crystal  case  functional  remark  result
amorphous oxide of Ga and Zn in the atomic ratio 5:1  Ga atom (with a share of the trapped electrons; neighbours O at 1.86, 1.91 and 1.93 Å; nearest metal Ga at 2.54 Å; 3.04 Å from the defect) at interstitial H (charge -1; as a hydroxyl; nearest metals Ga at 2.3 Å, Ga at 2.3 Å, Zn at 3.0 Å, Ga at 3.0 Å and Ga at 3.1 Å)  r2SCAN ΔSCF  not checked against measurements; a learned potential made the glass; the structure isn't a minimum in HSE06; metals trap two of the electrons; without the cell's charged background, about 0.2 eV higher per unit of positive charge  Ga 2p core-level binding energy shift relative to the Ga average in the defect-free film -0.54 eV
amorphous oxide of Ga and Zn in the atomic ratio 1:1  nearest metal to an H on metal at an O vacancy holding two H (charge 0)  r2SCAN ΔSCF  not checked against measurements; a learned potential made the glass; some sites include a lasting rearrangement of the glass  Ga 2p binding energy minus its mean value in the defect-free film (averaged over 9 Ga sites) -0.01 eV; Ga 2p BE shift vs. the defect-free film's Ga mean (lowest of 9 Ga sites) -0.59 eV; Ga 2p core-level binding energy shift relative to the Ga average in the defect-free film (maximum over 9 sites where the atom is Ga) 0.37 eV; 1-standard-deviation spread of the Ga 2p XPS chemical shift over the 9 sites at which that atom is gallium 0.34 eV; Ga 2p core-level shift (CLS) from the mean Ga 2p binding energy of the defect-free film, averaged over the 6 sites with 3 O and 1 H nearest neighbours -0.13 eV; Ga 2p core-level shift (CLS) from the mean Ga 2p binding energy of the defect-free film, averaged over the 3 sites with 4 O and 1 H nearest neighbours 0.23 eV
amorphous In-Ga-Zn oxide (In:Ga:Zn = 3:1:1)  Ga atom (with a share of the trapped electrons; neighbours O at 1.89, 1.89 and 1.93 Å; nearest metal Ga at 2.45 Å; 4.5 Å from the defect) at interstitial H (charge -1; as a hydroxyl; nearest metals Zn at 2.5 Å, In at 2.6 Å, In at 2.6 Å, Ga at 2.6 Å and In at 2.9 Å)  r2SCAN ΔSCF  not checked against measurements; a learned potential made the glass; metals trap two of the electrons, and in HSE06 such forms are almost never as stable as charge +1; includes a lasting rearrangement of the glass; without the cell's charged background, about 0.2 eV higher per unit of positive charge  Ga 2p core-level binding energy shift relative to the Ga average in the defect-free film -0.44 eV
Al<sub>0.25</sub>Ga<sub>0.75</sub>N(0001) with an overlayer of Al<sub>2</sub>O<sub>3</sub>  Ga atom (bonded to 1 O at 1.85 Å and 2 N at 1.89 Å; 2.3 Å from the defect's centre; 0.8 Å into the Al0.25Ga0.75N from the interface at the Ga face (0001) of Al0.25Ga0.75N) at an N vacancy with added F (charge +2; 1.4 Å into the Al0.25Ga0.75N from the interface at the Ga face (0001) of Al0.25Ga0.75N) in a stack  HSE06 ΔSCF  atoms' shifts narrowly missed their lab check; one small model of the interface; the glass has partly ordered  Ga 2p BE shift (reference: mean line position inside defect-free Al<sub>0.25</sub>Ga<sub>0.75</sub>N) 2.27 eV
amorphous form of Ga<sub>2</sub>O<sub>3</sub>  Ga atom (neighbours O at 1.85, 1.87, 2.00 and 2.30 Å; H at 1.58 Å; nearest metal Ga at 3.00 Å; 1.58 Å from the defect) at an O vacancy holding two H (charge 0; as two H on metals; the missing O was bonded to 3 Ga; nearest metals Ga at 1.8 Å, Ga at 1.9 Å, Ga at 2.0 Å, Ga at 2.8 Å and Ga at 3.2 Å)  LAK ΔSCF on r2SCAN geometries  not checked against measurements; a learned potential made the glass  Ga 2p core-level binding energy shift relative to the Ga average in the defect-free film -0.15 eV
a-InGaZnO<sub>4</sub> model prepared by cooling at 3 K/ps  nearest metal to an H on metal at interstitial H (charge -1)  HSE06 ΔSCF on r2SCAN geometries  not checked against measurements; a learned potential made the glass; without the cell's charged background, about 0.2 eV higher per unit of positive charge; some sites include a lasting rearrangement of the glass; most sites probably have a lower form  Ga 2p binding energy minus its mean value in the defect-free film (averaged over 7 Ga sites) -0.25 eV; Ga 2p BE shift vs. the defect-free film's Ga mean (lowest of 7 Ga sites) -0.44 eV; Ga 2p core-level binding energy shift relative to the Ga average in the defect-free film (maximum over 7 sites where the atom is Ga) -0.12 eV; Zn 2p binding energy minus its mean value in the defect-free film (averaged over 16 Zn sites) -0.05 eV; Zn 2p BE shift vs. the defect-free film's Zn mean (lowest of 16 Zn sites) -0.60 eV; Zn 2p core-level binding energy shift relative to the Zn average in the defect-free film (maximum over 16 sites where the atom is Zn) 0.32 eV
amorphous oxide of Ga and Zn in the atomic ratio 2:1  Ga atom (with a share of the trapped electrons; neighbours O at 1.84, 1.86 and 2.03 Å; nearest metal Ga at 2.37 Å; 1.58 Å from the defect) at an O vacancy (charge 0; the missing O was bonded to 3 Ga; nearest metals Ga at 1.6 Å, Ga at 1.7 Å, Zn at 3.4 Å, Zn at 3.4 Å and Ga at 3.5 Å)  LAK ΔSCF on r2SCAN geometries  not checked against measurements; a learned potential made the glass; includes a lasting rearrangement of the glass  Ga 2p core-level binding energy shift relative to the Ga average in the defect-free film -0.28 eV
amorphous In-Ga-Zn oxide (In:Ga:Zn = 1:2:1)  Ga atom (with a share of the trapped electrons; neighbours O at 1.85, 1.90 and 1.93 Å; nearest metal Ga at 2.48 Å; 1.8 Å from the defect) at an O vacancy (charge 0; the missing O was bonded to 1 In and 2 Ga; nearest metals Ga at 1.5 Å, Ga at 1.8 Å, In at 2.9 Å, In at 2.9 Å and Zn at 3.2 Å)  HSE06 ΔSCF on r2SCAN geometries  not checked against measurements; a learned potential made the glass  Ga 2p core-level binding energy shift relative to the Ga average in the defect-free film -0.50 eV
GaAs  Ga-Se pair (Ga<sub>As</sub>–Se<sub>As</sub>), charge -1, atom: Ga with 4 Ga at 2.35 to 2.37 Å, part of the defect  r2SCAN ΔSCF  such values missed their lab check, which had only other elements; one k-point can split like atoms by about 0.3 eV  ΔE<sub>B</sub>(Ga 2p) relative to the perfect crystal -1.99 eV; initial-state term of ΔE<sub>B</sub>(Ga 2p) (defective minus perfect crystal) -1.60 eV; final-state contribution to the Ga 2p core-level shift relative to the perfect crystal -0.39 eV
amorphous oxide of Ga and Zn in the atomic ratio 1:2  Ga atom (neighbours O at 1.80, 1.84, 1.85 and 1.85 Å; nearest metal Ga at 3.09 Å), defect-free, quenched sample 7  LAK ΔSCF on r2SCAN geometries  not checked against measurements; a learned potential made the glass  Ga 2p core-level binding energy shift relative to the Ga average in the defect-free film -0.10 eV
amorphous In-Ga-Zn-O (In:Ga:Zn = 4:1:1)  Ga atom (neighbours O at 1.82, 1.86 and 1.86 Å; H at 1.65 Å; nearest metal In at 3.14 Å; 1.65 Å from the defect) at an O vacancy holding one H (charge +1; as H on metal; the missing O was bonded to 2 In, 1 Ga and 1 Zn; nearest metals Ga at 1.9 Å, In at 2.3 Å, Zn at 2.5 Å, In at 2.7 Å and In at 3.9 Å)  HSE06 ΔSCF on r2SCAN geometries  not checked against measurements; a learned potential made the glass; without the cell's charged background, about 0.2 eV higher per unit of positive charge  Ga 2p core-level binding energy shift relative to the Ga average in the defect-free film 0.29 eV
amorphous In-Ga oxide (In:Ga = 1:2)  Ga atom (neighbours O at 1.82, 1.86, 1.88 and 1.88 Å; nearest metal Ga at 2.98 Å), defect-free, quenched sample 5  HSE06 ΔSCF on r2SCAN geometries  not checked against measurements; a learned potential made the glass  Ga 2p core-level binding energy shift relative to the Ga average in the defect-free film -0.06 eV
amorphous oxide of In and Ga in the atomic ratio 1:5  metal with a share of the trapped electrons at an O vacancy holding one H (charge -1; with two electrons trapped on metals)  LAK ΔSCF on r2SCAN geometries  not checked against measurements; a learned potential made the glass; without the cell's charged background, about 0.2 eV higher per unit of positive charge; some sites may ionize in a larger cell; some sites aren't minima in HSE06; some sites include a lasting rearrangement of the glass; most sites are probably less stable than at charge +1  Ga 2p binding energy minus its mean value in the defect-free film (averaged over 42 Ga sites) -0.64 eV; Ga 2p BE shift vs. the defect-free film's Ga mean (lowest of 42 Ga sites) -1.52 eV; Ga 2p core-level binding energy shift relative to the Ga average in the defect-free film (maximum over 42 sites where the atom is Ga) -0.16 eV; mean Ga 2p binding energy of the 25 sites bound to 3 O minus that of all Ga atoms in the defect-free film -0.65 eV; Ga 2p core-level shift (CLS) from the mean Ga 2p binding energy of the defect-free film, averaged over the 9 sites with 3 O and 1 H nearest neighbours -0.68 eV; mean Ga 2p binding energy of the 6 sites bound to 4 O minus that of all Ga atoms in the defect-free film -0.56 eV
amorphous In-Ga-Zn-O (In:Ga:Zn = 1:4:1)  Ga atom (with a share of the trapped electrons; neighbours O at 1.93, 1.93 and 1.94 Å; nearest metal Zn at 2.47 Å; 1.46 Å from the defect) at an O vacancy (charge 0; the missing O was bonded to 2 Ga and 1 Zn; nearest metals Zn at 1.3 Å, Ga at 1.5 Å, Ga at 2.9 Å, Ga at 3.2 Å and Ga at 3.3 Å)  HSE06 ΔSCF on r2SCAN geometries  not checked against measurements; a learned potential made the glass  Ga 2p core-level binding energy shift relative to the Ga average in the defect-free film -0.18 eV
GaN  S-Sc pair (S<sub>N</sub>–Sc<sub>Ga</sub>), charge +1, atom: Ga with 3 N at 1.91 to 1.92 Å and 1 S at 2.25 Å, 2.3 Å from the defect  r2SCAN ΔSCF  such values missed their lab check, which had only other elements  ΔE<sub>B</sub>(Ga 2p) relative to the perfect crystal 0.67 eV; initial-state term of ΔE<sub>B</sub>(Ga 2p) (defective minus perfect crystal) 0.79 eV; final-state contribution to the Ga 2p core-level shift relative to the perfect crystal -0.12 eV
Al<sub>0.25</sub>Ga<sub>0.75</sub>N grown pseudomorphically on GaN(0001)  Ga atom (bonded to 1 H at 1.84 Å and 4 N at 1.98 to 2.04 Å; bonded to the added H; 4.2 Å into the Al0.25Ga0.75N from the interface at the Ga face (0001) of GaN) at interstitial H (charge -1; 4.8 Å into the Al0.25Ga0.75N from the interface at the Ga face (0001) of GaN) in a stack  PBEsol ΔSCF on HSE06 geometries  atoms' shifts narrowly missed their lab check; one small model of the interface; the alloy is an ordered stand-in; includes this model's interface dipole  Ga 2p BE shift (reference: mean line position inside defect-free GaN) -0.55 eV; Ga 2p core-level shift in the initial-state approximation, relative to the average for atoms inside the GaN in the absence of the defect -0.58 eV; core-hole relaxation part of the Ga 2p chemical shift with respect to the mean line inside the defect-free GaN 0.03 eV
rutile (TiO<sub>2</sub>)  Ga-Mg pair (Ga<sub>Ti</sub>–Mg<sub>Ti</sub>), charge -3, atom: Ga with 6 O at 1.93 to 2.00 Å, part of the defect  HSE06 ΔSCF on r2SCAN geometries  such values missed their lab check, which had only other elements  Ga 2p BE shift referenced to the gallium-on-titanium defect with charge -1 -0.11 eV
amorphous oxide of In and Ga in the atomic ratio 2:1  Ga atom (neighbours O at 1.82, 1.82, 1.85 and 1.95 Å; nearest metal In at 3.04 Å; 3.04 Å from the defect) at interstitial H (charge +1; as a hydroxyl; nearest metals In at 2.5 Å, In at 2.5 Å, In at 2.6 Å, In at 2.9 Å and Ga at 3.0 Å)  LAK ΔSCF on r2SCAN geometries  not checked against measurements; a learned potential made the glass; without the cell's charged background, about 0.2 eV higher per unit of positive charge  Ga 2p core-level binding energy shift relative to the Ga average in the defect-free film -0.32 eV
GaN with SiO<sub>2</sub> films on its polar faces  Ga atom (bonded to 1 O at 1.89 Å and 3 N at 1.89 to 1.95 Å; bonded to the added O; 1.5 Å into the GaN from the interface at the N face (000-1) of GaN) at an N dangling bond (backed by three Ga) with O in place of the N (charge 0; 1.1 Å into the GaN from the interface at the N face (000-1) of GaN) in a stack  r2SCAN ΔSCF on HSE06 geometries  atoms' shifts narrowly missed their lab check; one small model of the interface  Ga 2p BE shift (reference: mean line position inside defect-free GaN) 0.20 eV
amorphous In-Ga-Zn-O (In:Ga:Zn = 3:2:1)  Ga atom (neighbours O at 1.84, 1.84 and 1.88 Å; H at 1.65 Å; nearest metal In at 3.18 Å; 1.65 Å from the defect) at an O vacancy holding two H (charge 0; as two H on metals; the missing O was bonded to 2 In, 1 Ga and 1 Zn; nearest metals Zn at 1.7 Å, Ga at 2.0 Å, In at 2.8 Å, In at 2.8 Å and In at 3.2 Å)  LAK ΔSCF on r2SCAN geometries  not checked against measurements; a learned potential made the glass; includes a lasting rearrangement of the glass  Ga 2p core-level binding energy shift relative to the Ga average in the defect-free film 0.05 eV